r2SCAN, of the electrons alone, at long wavelengths predicts that BeK₄Sb₂ (R3̄m, #166) has a n_max − n_min of 0.261 and a n of 2.096. r²SCAN predicts that MgHgIn (Pmma) has an enthalpy of formation of -0.1 eV/atom. anisotropic Eliashberg theory in PBEsol, with spin-orbit coupling gives C15 Pt₂La (Fd3̄m, #227) a superconducting critical temperature from the anisotropic Eliashberg equations with spin-orbit interaction of 0.0 K. the Bethe-Salpeter equation (on r2SCAN's bands) gives columbite-type MgV2O6 (Pbcn) (gap: G0W0) a S_1 exciton binding energy (BSE) of 0.682 eV, an energy offset ΔE of the lowest optically bright exciton from the lowest singlet state of 0.000 meV, an offset above S_1 of the lowest singlet exciton that is not optically dark of 0.000 meV, a total oscillator strength of the lowest bright exciton of 0.51 per nm³, an oscillator strength of the first bright exciton along its strongest polarization direction of 1.5 per nm³ and an exciton singlet–triplet splitting of 358.5 meV.